1. Ge3Si3N8 (space group C2), neutral V_N center (site 4 of 4), 28-atom cell, chemical potentials of the pure elements: SevenNet-0+D3(BJ) (machine-learned potential) formation energy 3.96 eV
2. Pt4Ge3Si3 (space group P-6m2), neutral Ge vacancy (6-fold site), 30-atom cell, from the pure elements: GGA-PBE formation energy 1.14 eV
3. SnGe (space group F-43m), neutral V_Sn center, 32-atom host supercell, Sn-rich regime: PET-MAD-S 1.6 (machine-learned potential) formation energy 2.92 eV
4. SrCuP (space group P63/mmc), neutral Sr vacancy, 24-atom cell, from the pure elements: GGA-PBE (remark: doubtful: it includes the strain energy of another functional's geometry) formation energy 3.02 eV
5. Sr2Li2CTe (space group Pmn21), neutral Te_i center, 24-atom cell, chemical potentials of the pure elements: GGA-PBEsol formation energy -0.81 eV
6. α-cristobalite SiO2 (space group P41212), neutral H_i center, 24-atom host supercell, O-rich regime: GGA-PBEsol (remark: doubtful: it includes the strain energy of another functional's geometry) formation energy 2.38 eV
7. BiSbSeTe2 (space group Cm), neutral V_Te center (site 2 of 4), 30-atom cell, chemical potentials of the pure elements: revPBE+D3(BJ) (remark: doubtful: it includes the strain energy of another functional's geometry) formation energy 1.97 eV
8. GaAlN2 (space group P3m1), neutral V_Al center (site 2 of 2), 32-atom cell, chemical potentials of the pure elements: PW91 (remark: doubtful: it includes the strain energy of another functional's geometry) formation energy 9.19 eV
9. AlGaP2 (space group R3m), neutral Ga_P center (next to 3 Al and 1 Ga), 28-atom cell, chemical potentials of the pure elements: r²SCAN (remark: doubtful: it includes the strain energy of another functional's geometry) formation energy 3.82 eV
10. CaGa2Sb2 (space group R-3m), neutral Ca vacancy, 35-atom cell, from the pure elements: GGA-PBE formation energy 2.26 eV
11. hcp Ti, neutral O_i center, 36-atom cell, chemical potentials of the pure elements: MACE-MPA-0 (machine-learned potential) formation energy -5.76 eV
12. GeSi2N4 (space group Cc), neutral Si_Ge center, 28-atom cell, chemical potentials of the pure elements: MACE-MPA-0 (machine-learned potential) formation energy -2.49 eV